Task: estimate the r2SCAN result for a (11-20) slab of intermetallic RuPt (space group P-6m2, hexagonal) (6.9-Å-thick slab).
Answer: WF 5.01 eV

Q: What does MS2 give for a (001) slab of Fe (thickness ~13 Å, Ta replacing the outermost Fe atoms)?
A: The net magnetic moment μ is 1.67 μB per atom.

Task: estimate the rev-vdW-DF2 result for lithium iron iodide (LiFeI₄) (space group C2/m, monoclinic).
Answer: net magnetic moment μ 0.72 μB per atom

Task: estimate the HSE06@PBE result for Ge₂Bi₂Te₅ (space group Cm, monoclinic) (remark: doubtful).
Answer: calculated band gap 0.85 eV